Simulation summary

Calculations on Sc2InN3 (space group P-3m1, No. 164) with PET-OMat-S (machine-learned potential) yield an average volume per atom of 12.0 Å3/atom.

With rev-vdW-DF2, we obtain for Mo3ReS8 (space group Imm2, No. 44) (+0.75% [100] uniaxial strain) an average volume per atom of 18.1 Å3/atom.